Calculations on Si on Ga's site in ZnInGaO4 (space group R3m) (ordered model, charge +1, no free-carrier scattering, 1e20 defects/cm³) with HSE06 (partly with r²SCAN force constants) + T-matrix and Boltzmann transport (remark: the same calculation in r2SCAN missed its lab check on dopants that give free carriers; the defect's scattering is probably a little low; the real, disordered material conducts heat much less well) yield a mean phonon scattering rate at 0.5 THz due solely to defect-induced IFC changes of 0.0025 ns⁻¹.